At the HSE06 level, the Ti_i defect in Zr33.33O66.67 glass (site-averaged) (remark: this method missed its lab check; a learned potential made the glass) shows a vertical level above valence band (charge +1 to +2) of 3.46 eV and a vertical level below conduction band (charge +1 to +2) of 1.77 eV.